DFT results

| formula | system | theory | remark | transition level above valence band (+2/+1) [eV] | pressure coefficient of the transition level's height above the valence band (+2/+1) [meV/GPa] | pressure coefficient of the transition level's depth below the conduction band (+2/+1) [meV/GPa] |
|---|---|---|---|---|---|---|
| m-HfO2 | nitrogen interstitial, ground-state configuration in each charge state | DD-r²SCAN | not checked against measurements | 2.46 | -11 | 19 |